Q: What does r²SCAN give for orthorhombic La$_2$Pt$_6$AlSi (Pmmn)?
A: The ρ × λ (worst axis) is 26.9 ×10⁻¹⁶ Ω m².

Task: estimate the r²SCAN result for tetragonal Ca$_2$Au$_7$Zn (P$\bar{4}$m2).
Answer: shortest Au–Au bond length 2.68 Å, d$_{NN}$(Au–Zn) 2.76 Å and d$_{NN}$(Ca–Au) 3.08 Å

Q: What does r²SCAN give for monoclinic Ca$_2$Pt$_3$O$_8$ (C2/m)?
A: The pressure coefficient of the band gap dE_g/dP is 9.1 meV/GPa, the calculated V(dE_g/dV) is -1.17 eV, the calculated hydrostatic deformation potential of the lowest direct gap (dE/d ln V) is -1.31 eV and the bulk modulus −V(∂P/∂V) is 128 GPa.

Q: What does r²SCAN give for orthorhombic HfTiMo$_{14}$ (Cmmm)?
A: The width of the photon-energy range with hyperbolic dispersion is 0.00 eV and the absorptive part ε$_2$ of the interband dielectric function averaged from 800 to 2500 nm is 43.

Q: What does r2SCAN + SOC give for tetragonal Mn$_2$PdPt (I4/mmm)?
A: The MAE/V is 1.75 MJ/m³ and the magneto-crystalline anisotropy energy E$_{MCA}$ is 0.32 meV per magnetic atom.

Q: What does r2SCAN+rVV10 shifted to the HSE06 gap give for triclinic C$_9$H$_{12}$CuN$_4$O$_4$ (P$\bar{1}$)?
A: The RI at 589 nm (vibration direction 18° from a) is 1.53, the principal refractive index at 589 nm (46° from b) is 1.78 and the refractive index (589 nm, 30° from c) is 1.87.

Task: estimate the r²SCAN result for NiAu (P4/nmm).
Answer: zz component of the Ni electric-field-gradient tensor in its principal axis system -1.91 ×10²¹ V/m², (V$_{xx}$ − V$_{yy}$)/V$_{zz}$ at the Ni site 0.00, Ni quadrupolar coupling constant C$_Q$ (absolute value) 7.49 MHz and highest Ni NQR frequency 3.74 MHz

Task: estimate the r²SCAN result for trigonal BaPbSn (P3m1).
Answer: ⟨q$_{Bader}$⟩(Ba) 1.24 e, ⟨q$_{Bader}$⟩(Pb) -0.58 e and ⟨q$_{Bader}$⟩(Sn) -0.65 e

Task: estimate the r²SCAN result for Ba4YCuW2O12 (P4/mmm).
Answer: K/G 2.10, longitudinal acoustic velocity 5.42 km s⁻¹, transverse elastic wave velocity v$_t$ 2.92 km s⁻¹, average sound speed v$_{avg}$ 3.26 km s⁻¹, Debye temperature T$_D$ 399 K and κ$_{min}$ 1.1 W/(m·K)

Task: estimate the r²SCAN result for Mg5InSn3 (P63/mcm).
Answer: Drude plasma frequency 4.82 eV, RMS Fermi velocity 7.64 ×10⁵ m/s, ρλ 17.5 ×10⁻¹⁶ Ω m², smallest intraband plasma frequency 4.15 eV, maximum Drude plasma frequency 5.94 eV and resistivity–mean free path product along the best axis 12.5 ×10⁻¹⁶ Ω m²

Q: What does r²SCAN give for tetragonal CaY$_2$Zn (P4mm)?
A: The N(E$_F$) is 0.80 per eV per atom.

Q: What does r²SCAN give for rhombohedral Ca$_2$Au$_6$Zn$_3$ (R$\bar{3}$c)?
A: The N(E$_F$) is 0.32 per eV per atom.

Task: estimate the r2SCAN+rVV10 result for rhombohedral LaAgSeS (R$\bar{3}$m).
Answer: pressure coefficient of the band gap dE_g/dP 31.8 meV/GPa, calculated V(dE_g/dV) -1.99 eV, calculated hydrostatic deformation potential of the lowest direct gap (dE/d ln V) -2.15 eV and bulk modulus −V(∂P/∂V) 62.7 GPa

Task: estimate the HSE result for tetragonal CaSnO$_3$ (I4/mcm).
Answer: calculated smallest direct gap 4.05 eV, calculated band gap in the presence of spin-orbit coupling 4.05 eV and calculated SOC-corrected minimum direct gap 4.05 eV
In experiments on CaSnO3 (orthorhombic perovskite), the band gap is 4.4 eV.

Task: estimate the r²SCAN result for tetragonal Rb$_2$CaF$_4$ (I4/mmm).
Answer: V/N 19.6 Å³/atom

Q: What does r²SCAN give for hexagonal Hf$_3$C$_2$P (P6$_3$/mmc)?
A: The ρ × λ (worst axis) is 108 ×10⁻¹⁶ Ω m².